Q: What does RPBE give for the Pd–vacancy pair moving on the Pt sublattice in face-centered cubic Pt (path: the lowest for long-range travel) (remark: a rival form or path lies close; the same calculation in PBEsol missed its lab check)?
A: The migration volume (positive if pressure raises the barrier) is 3.1 Å³, the slope of the migration barrier with tensile biaxial strain in the (111) plane (minimum over orientations) is -53 meV/%, the slope of the migration barrier with tensile biaxial strain in the (111) plane (maximum over orientations) is -13 meV/%, the slope of the migration barrier with tensile strain under uniaxial stress along [100] (minimum over orientations) is -83 meV/% and the slope of the migration barrier with tensile strain under uniaxial stress along [100] (maximum over orientations) is 36 meV/%.

Task: estimate the HSE06 result for the Fe–vacancy pair moving on the Y sublattice in cubic Y2O3 (space group Ia-3) (path: the lowest for long-range travel, charge -3) (remark: a rival form or path lies close; not checked against measurements).
Answer: migration volume (positive if pressure raises the barrier) -3.3 Å³

Task: estimate the r2SCAN result for Si migration by the interstitial mechanism in CaF2 (space group Fm-3m) (path: the lowest for long-range travel, charge 0) (remark: a rival form or path lies close; not checked against measurements).
Answer: migration volume (positive if pressure raises the barrier) 0.4 Å³, slope of the migration barrier with tensile biaxial strain in the (001) plane (minimum over orientations) -72 meV/%, slope of the migration barrier with tensile biaxial strain in the (001) plane (maximum over orientations) 51 meV/%, slope of the migration barrier with tensile strain under uniaxial stress along [110] (minimum over orientations) -92 meV/% and slope of the migration barrier with tensile strain under uniaxial stress along [110] (maximum over orientations) 54 meV/%

Q: What does PBEsol give for Pt hopping between interstitial positions in cubic Sc2O3 (space group Ia-3) (path: the lowest for long-range travel, charge +2) (remark: a rival form or path lies close; not checked against measurements)?
A: The migration volume (positive if pressure raises the barrier) is 6.0 Å³, the slope of the migration barrier with tensile biaxial strain in the (001) plane (minimum over orientations) is -146 meV/%, the slope of the migration barrier with tensile biaxial strain in the (001) plane (maximum over orientations) is -28 meV/%, the slope of the migration barrier with tensile strain under uniaxial stress along [110] (minimum over orientations) is -110 meV/% and the slope of the migration barrier with tensile strain under uniaxial stress along [110] (maximum over orientations) is 77 meV/%.

Q: What does r2SCAN give for Cu migration by the interstitial mechanism in wurtzite BeO (space group P63mc) (path: the lowest for long-range travel within one plane, charge 0) (remark: a rival form or path lies close; not checked against measurements)?
A: The migration volume (positive if pressure raises the barrier) is 1.1 Å³.

Task: estimate the PBEsol result for the Co–vacancy pair moving on the Ni sublattice in Ni (space group Fm-3m) (path: the lowest for long-range travel) (remark: a rival form or path lies close; the same calculation in RPBE missed its lab check).
Answer: migration volume (positive if pressure raises the barrier) 1.7 Å³, slope of the migration barrier with tensile biaxial strain in the (111) plane (minimum over orientations) -36 meV/%, slope of the migration barrier with tensile biaxial strain in the (111) plane (maximum over orientations) -30 meV/%, slope of the migration barrier with tensile strain under uniaxial stress along [100] (minimum over orientations) -85 meV/% and slope of the migration barrier with tensile strain under uniaxial stress along [100] (maximum over orientations) 33 meV/%

Task: estimate the r2SCAN result for Sb hopping between interstitial positions in sinoite (Si2N2O) (path: the lowest for long-range travel along one line, charge -1) (remark: a rival form or path lies close; not checked against measurements).
Answer: migration volume (positive if pressure raises the barrier) 8.6 Å³, slope of the migration barrier with tensile biaxial strain in the (001) plane -124 meV/% and slope of the migration barrier with tensile strain under uniaxial stress along [100] 11 meV/%

Q: What does r2SCAN give for N hopping between interstitial positions in Cu2O (space group Pn-3m) (path: the lowest for long-range travel, charge +1) (remark: a rival form or path lies close; not checked against measurements)?
A: The migration volume (positive if pressure raises the barrier) is -4.3 Å³.

Q: What does DD-r2SCAN give for the C–vacancy pair moving on the O sublattice in theta-Al2O3 (space group C2/m) (path: the lowest for long-range travel along one line, charge -2) (remark: a rival form or path lies close; not checked against measurements)?
A: The migration volume (positive if pressure raises the barrier) is -3.3 Å³, the slope of the migration barrier with tensile biaxial strain in the (001) plane is 264 meV/% and the slope of the migration barrier with tensile strain under uniaxial stress along [100] is 201 meV/%.

Task: estimate the PBEsol result for the Ni–vacancy pair moving on the W sublattice in W (space group Im-3m) (path: the lowest for long-range travel) (remark: this method missed its lab check).
Answer: migration volume (positive if pressure raises the barrier) 0.0 Å³, slope of the migration barrier with tensile biaxial strain in the (110) plane (minimum over orientations) -55 meV/%, slope of the migration barrier with tensile biaxial strain in the (110) plane (maximum over orientations) 43 meV/%, slope of the migration barrier with tensile strain under uniaxial stress along [100] (minimum over orientations) -11 meV/% and slope of the migration barrier with tensile strain under uniaxial stress along [100] (maximum over orientations) 6 meV/%

Task: estimate the HSE06 result for Ar migration by the interstitial mechanism in anatase TiO2 (space group I41/amd) (path: the lowest for long-range travel, charge 0) (remark: a rival form or path lies close; not checked against measurements).
Answer: migration volume (positive if pressure raises the barrier) 6.4 Å³, slope of the migration barrier with tensile biaxial strain in the (001) plane 35 meV/%, slope of the migration barrier with tensile strain under uniaxial stress along [100] (minimum over orientations) -130 meV/% and slope of the migration barrier with tensile strain under uniaxial stress along [100] (maximum over orientations) 157 meV/%

Task: estimate the PBEsol result for the Sn–vacancy pair moving on the Nb sublattice in body-centered cubic Nb (path: the lowest for long-range travel) (remark: a rival form or path lies close; an unconfirmed saddle; this method missed its lab check).
Answer: migration volume (positive if pressure raises the barrier) 0.5 Å³

Q: What does HSE06 give for Ta hopping between interstitial positions in monoclinic ZrO2 (path: the lowest for long-range travel along one line, charge +2) (remark: a rival form or path lies close; not checked against measurements)?
A: The migration volume (positive if pressure raises the barrier) is 0.5 Å³.